Cr replacing Si in 3C-SiC was studied in DFT-r2SCAN, where its number of unpaired electrons (q = +2) equals 0.0, its number of unpaired electrons (q = +1) equals 1, its number of unpaired electrons (q = 0) equals 2, its local magnetic moment on the Cr atom in charge state +1, within its PAW sphere equals 1.11 μ_B and its local magnetic moment on the Cr atom in charge state 0, within its PAW sphere equals 1.90 μ_B.
Within DFT-r2SCAN, F on a lattice site in cubic diamond (C) (remark: the spin is unsure) is found to have a number of unpaired electrons (q = 0) of 1, a number of unpaired electrons (q = -1) of 2, a local magnetic moment on the F atom in charge state 0, within its PAW sphere of 0.06 μ_B and a local magnetic moment on the F atom in charge state -1, within its PAW sphere of 0.12 μ_B.